First-principles data

According to r2SCAN on HSE06 geometries, vanadium at the Si position in sinoite (disilicon dinitride oxide) (charge -2, spin 3/2, about C1 symmetry, nucleus: V with 1 O at 1.92 Å and 3 N at 2.04 to 2.05 Å, part of the defect and with the most spin) (remark: transition-metal guests' couplings missed their lab check; the orbital term is left out, and may be large) has an isotropic ⁵¹V hyperfine coupling a of -55.7 MHz and an axial ⁵¹V hyperfine coupling b (A∥ = a + 2b) of 5.45 MHz.